DFT results

the RPA on the spins' coupling (on r²SCAN+U's orbitals) predicts that SrV2O5 (Pmmn) has a FM stabilisation energy in the random-phase approximation (RPA) of -16 meV per magnetic atom and a J$_{RPA}$ for the M–X–M superexchange path of -15.8 meV.